Computed values

According to r2SCAN+rVV10, a Fe_Co center in CaCo2SiP (space group I4mm) (site fraction 1/10) has an energy of substitution of 0.35 eV.
According to PET-MAD-S 1.6+D3(BJ) (machine-learned potential), a sheet of WMoS3Se (space group Pmc21) (2 layers) has a cleavage energy E_cl of 0.49 J m-2.